DFT results

[r²SCAN+rVV10 with HSE06 band edges] Pmn21 Te2SO7(110) on R-3m KLuS2(10-14): valence band offset of Te2SO7 with respect to KLuS2 = -2.14 eV, conduction band offset of Te2SO7 with respect to KLuS2 = -0.595 eV